Calculated properties

RPBE at r²SCAN's lattice gives a pair made of substitutional Al on the Zn site and substitutional Cu on the Zn site in zincite (ZnO) (charge +1, Cs symmetry, local vibrational mode: the 3rd highest of 7, mainly a stretch of O-Al) (remark: its lab check passed, but had no case like this) a harmonic wavenumber of 690 cm-1.
RPBE//r²SCAN+rVV10 predicts that the removal of one surface atom as Ti(g) on reconstructed clean C54-TiSi2(001) after adsorption of 0.6 F per nm² (lateral cell area of 1.57 nm²) (remark: not checked against measurements; a rebuilt layer, which a real surface needn't reach; an upper bound) has a minimum removal energy over the sites sampled, any ligands coming from the surface of 6.45 eV.
PBEsol predicts that Ce-alloyed polar Pca2₁ HfO2 with Ce on 6.25% of cation sites (film orientation (001), biaxial strain +1%, one Hf30Ce2O64 SQS, switching path: uniform, polar ↔ spacer layer swap) (remark: not checked against measurements) has an E_reversed − E_initial (dopants fixed in place) of 0.0 meV per formula unit and a ½ΔP on switching, c-axis component of 48.5 μC/cm2.
RPBE//rev-vdW-DF2 predicts that the reaction Co(iPr-amd)2* → Co(CH3CH(CH2)NC(CH3)NCH(CH3)CH3)(iPr-amd)* + H* on Co/Si-terminated CoSi(100) precovered with 5.1 Cl per nm² (1.56 nm² cell, iPr-amd: N,N'-diisopropylacetamidinate) (remark: includes a transfer of charge that depends on the cell, and is probably overstated; the surface itself rearranges; the layer rearranges into a higher form than its reference, and a lower one may exist; may be bound too weakly, as this method favours another spin) has a forward activation barrier from the adsorbed reactant of 5.56 eV.
HSE06 gives (Sr, Ge)-codoped w-GaN with Sr on 4.17% and Ge on 4.17% of cation sites (stress-free, Ga44Sr2Ge2N48 SQS supercell, one configuration, monodomain) (remark: not checked against measurements) a 33 component of the piezoelectric stress tensor e of 0.75 C m⁻², a 31 component of the piezoelectric stress tensor e of -0.38 C m⁻², a 15 component of the piezoelectric stress tensor e of -0.31 C m⁻² and a substrate-clamped piezoelectric coefficient (e31,f) of -0.59 C m⁻².
optB86b-vdW on r²SCAN geometries gives Li in solid solution in orthorhombic IrSi (Pnma) (rich limits from the elemental reference phases or the onset of spontaneous vacancy formation, neglecting secondary compound phases) (remark: the same calculation in r2SCAN missed its lab check) an equilibrium activation energy for diffusion by the Si vacancy mechanism, relative to its most stable site (Ir-rich limit) of 3.01 eV and an equilibrium Ea for Si-vacancy-assisted diffusion from the ground-state site, Si-rich of 6.89 eV.
PBEsol predicts that zb-GaN:Sr,Sn with Sr on 4.17% and Sn on 4.17% of cation sites (fully relaxed Ga44Sr2Sn2N48 supercell, one special quasi-random structure) (remark: not checked against measurements) has an a-axis length of 4.558 Å.
r²SCAN ΔSCF on r²SCAN+rVV10 geometries gives an O atom (in ClMoO2; bonded to Mo; one of 2 alike) of the adsorbed product of the step C-H* + MoO2Cl2 → C-MoO2Cl* + HCl on monolayer-H-terminated diamond(111) (one H per top C) (coverage = 1.14/nm2) (remark: not checked against measurements; the product may have lower forms) an initial-state term of ΔEB(O 1s) relative to O attached to Mo in MoO2Cl2 gas of -1.32 eV.
rev-vdW-DF2 gives H2 adsorbed on Al-terminated Al3Ta(110) precovered with 2.9 I per nm² (1.4 nm² cell) (remark: this method missed its lab check on clean surfaces) a chemisorption or physisorption energy (negative if bound) of -0.07 eV and a coverage-induced change in adsorption energy from the clean surface (positive if weaker) of -0.01 eV.
optB88-vdW//rev-vdW-DF2 gives the reaction Al(CH3)3* → Al(CH3)2* + CH3* on Al/Ni-terminated NiAl(110) precovered with 3.0 Me-amd per nm² (1.64 nm² cell, Me-amd: N,N'-dimethylacetamidinate) (remark: the same calculation in rev-vdW-DF2 missed its lab check on clean surfaces' barriers; the saddle has no imaginary mode on a rigid slab; it binds differently on the clean surface; the clean surface's cell may differ in width) a transition-state energy relative to that on the clean surface, both referenced to the gas phase of 1.45 eV.
rev-vdW-DF2 predicts that an antiparallel bilayer of CdI2-type PbCl2 midway between AbC AcB and AbC BaC stacking (stacking written from the bottom layer up, anion sites capitalized) (remark: not checked against measurements) has a total energy relative to the AbC AcB stacking of 25.95 meV per unit cell and a van der Waals gap (distance between facing atomic planes) of 2.907 Å.
r²SCAN+rVV10 gives the reaction H(g) + F* → HF(g) (abstraction by a radical) at a surface Si atom on 3C-SiC(001) (2×1), H-covered apart from the site (neighbouring Si atom carrying H, lateral cell area 1.52 nm²) a change in zero-point energy from the separated reactants to the separated products of 0.17 eV.
r²SCAN predicts that an O atom (neighbours Ga at 1.86 Å (which has 3 O), Ga at 1.87 Å (4 O), Ga at 2.18 Å (4 O); 2.77 Å from the defect) at an O vacancy with one H 2.4 Å away (charge -1; as H on metal; the missing O was bonded to 2 Ga and 1 Zn; the metals nearest to the vacant site are Ga at 1.5 Å, Zn at 1.7 Å, Ga at 2.1 Å, Ga at 2.6 Å and Ga at 2.9 Å) in amorphous Ga-Zn-O with Ga:Zn = 5:1 (remark: not checked against measurements; a learned potential made the glass; metals trap two of the electrons; without the cell's charged background, about 0.2 eV higher per unit of positive charge; with the core hole its sign may differ) has an O 1s XPS binding energy shift (initial-state approximation) referenced to the mean of all O sites in the defect-free film of -0.22 eV and a defect-induced initial-state shift in the O 1s binding energy of the same atom of -0.91 eV.
ωB97M(2) with measured sublimation enthalpies predicts that the reaction Ru(acac)2(CO)2(g) + 1/2 Si2H6(g) → Ru(s) + SiH3OC(CH3)(CHC(CH3)(O))(g) + 7/2 CHCOH(g) + 1/4 O2(g) (acac: acetylacetonate) (remark: the same calculation in ωB97M-V missed its lab check) has a reaction enthalpy at 298 K of 10.89 eV.
DD-r²SCAN gives a pair made of substitutional Ti on the Hf site and the N interstitial in monoclinic HfO2 (total spin moment of 1 μB in the +2 charge state and 0 μB in the +1 charge state) (remark: a lower electronic state was found; such values missed their lab check) a relaxation energy in charge state +2, from the equilibrium geometry of charge state +1 of 1.92 eV, a Huang–Rhys factor in charge state +2, starting from the geometry of charge state +1 of 43, an effective harmonic phonon energy of the q = +2 potential energy curve in the +2/+1 configuration coordinate diagram of 41 meV, a relaxation energy in charge state +1, from the equilibrium geometry of charge state +2 of 2.35 eV, a Huang–Rhys factor in charge state +1, starting from the geometry of charge state +2 of 37 and an effective harmonic phonon energy of the q = +1 potential energy curve in the +2/+1 configuration coordinate diagram of 62 meV.
r²SCAN gives GaN:Ti (P63mc, [Ti] = 2.7×10²¹ cm⁻³, 6.25% of Ga sites) (q = 0 dopants in a periodic supercell, undoped-host r2SCAN lattice parameters, site symmetry Cs, scalar-relativistic) (remark: not checked against measurements; another form is close in energy, and other methods may prefer it; one dopant per cell can't show mixed charge states; dopant states pin the Fermi level, so the carrier count is an estimate) a free-electron count per dopant of 0.10.
ωB97M-V/SMD//B3LYP-D4 gives the first transition state in the aqueous cleavage of the Ti-N bond of TiF3-NH2 (a cluster model of the oxidised surface of a nitride of Ti) by HF (3 further explicit waters, etchant at 1 mol/L, a path on which the metal first binds the new group; at this point: Ti-F forms and H transfer) a WBI(Ti–N_leaving) of 0.40, a central Ti atomic charge (IAO) of 1.64 e and a partial charge on the leaving nitrogen from intrinsic atomic orbital analysis of -0.79 e.
HSE06 ΔSCF gives a Si atom (bonded to 4 N at 1.72 to 1.82 Å; 3.0 Å from the defect's centre; 4.1 Å into the amorphous Si3N4 from the interface at the Ga face (0001) of GaN) at an N vacancy (charge +3; 5.1 Å into the amorphous Si3N4 from the interface at the Ga face (0001) of GaN) in a stack of Si3N4/GaN (polar faces) (remark: atoms' shifts narrowly missed their lab check; one small model of the interface; includes a wider rearrangement of the stack; a lower structure may be missing; the frozen core made Si's shifts 12% too large in test molecules) a change in the same atom's Si 2p binding energy on introducing the defect of 1.61 eV.
ωB97M-V/SMD//B3LYP-D4 predicts that the reaction of HCl with GaCl2(H2O)–AsH2 (model compound for GaAs) that cleaves the Ga–As linkage in aqueous solution (1 M pre-complexed etchant, +3 explicit H2O, new metal-ligand bond forms first) (remark: this method missed its lab check; includes the metal's uptake of water; the metal may hold too few waters) has a Gibbs energy of the 2nd intermediate with respect to the infinitely separated reactants at 25 °C (bond retained, new group other than water coordinated to the metal) of -4.0 kJ mol⁻¹.
r²SCAN predicts that substitutional Ag on the Zr site in m-ZrO2 (total magnetic moment 1 μB for q = +2 and 0 μB for q = +1, metastable configuration at q = +1) (remark: the same atoms are lower as another defect; one charge would lose its carrier to a band) has a mass-weighted displacement ΔQ between charge states +2 and +1 of 1.92 amu^½ Å and a max. atomic displacement, +2/+1 of 0.15 Å.
r²SCAN-D4/SMD//B3LYP-D4 with no outer waters gives the aqueous conversion of [RuO(C2O4)(H2O)3] (octahedral, triplet, ligand bound by 2 carboxyl O) to [Ru(C2O4)(OH)2(H2O)] (trigonal bipyramidal, singlet, ligand bound by 2 carboxyl O) (balanced by liquid water; ligand, in any protonation state: oxalate) (remark: not checked against measurements) a standard ΔG at 25 °C of 31.8 kJ mol⁻¹.
PBEsol + Landauer transport predicts that Si at the Σ9 (114)[1-10] symmetric tilt grain boundary in bcc W (substituting for W, 1.17 solute atoms per nm²) (remark: the same calculation in r2SCAN missed its lab check on pure metals' clean boundaries; may not be converged) has an increase in resistance-area product over the clean boundary of 0.020 fΩ m², a specific resistance of 1.24 fΩ m², an average probability of electron reflection of 54.2 % and a Landauer conductance per unit area of 0.4367 ×10¹⁵ S/m².
r²SCAN gives an In atom (bonded to 6 O; 2.83 Å from the defect) at interstitial H (charge -1; as a hydroxyl; nearest metals In at 2.4 Å, In at 2.5 Å, Zn at 2.6 Å, In at 2.7 Å and In at 2.8 Å) in amorphous In-Zn-O with In:Zn = 2:1 (remark: not checked against measurements; a learned potential made the glass; it may ionize in a larger cell; metals trap two of the electrons, and in HSE06 such forms are almost never as stable as charge +1; includes a lasting rearrangement of the glass; without the cell's charged background, about 0.2 eV higher per unit of positive charge; with the core hole its sign may differ) an In 1s XPS binding energy shift (initial-state approximation) referenced to the mean of all In sites in the defect-free film of 0.07 eV and a defect-induced initial-state shift in the In 1s binding energy of the same atom of -0.02 eV.
r²SCAN ΔSCF gives a pair made of substitutional S and substitutional Sb in Ge-I (at the measured lattice, charge +1, atom: S with 3 Ge at 2.39 Å, part of the defect) (remark: such values missed their lab check, which had only other elements; one k-point can split like atoms by about 0.3 eV) a S 2p BE shift referenced to the sulfur-on-germanium defect with charge 0 of 0.13 eV, an initial-state contribution to the S 2p core-level shift relative to substitutional S on the Ge site in charge state 0 of 0.10 eV and a core-hole screening contribution to the S 2p binding-energy shift with respect to substitutional S_Ge with charge 0 of 0.03 eV.